Simulation summary

## CrAs3 (Im-3)
DFT-r2SCAN results
free-carrier plasma frequency: 1.24 eV
root mean square (RMS) electron velocity on the Fermi surface: 3.14 ×10⁵ m/s
ρλ: 123 ×10⁻¹⁶ Ω m²
degree of spin polarization of the current: -52 %

## C6H18N2O10Te2V2 (P21/c)
r2SCAN+U+rVV10 results
hole effective mass along b: 3.6 m_0
m_h* (∥ c): 4.7 m_0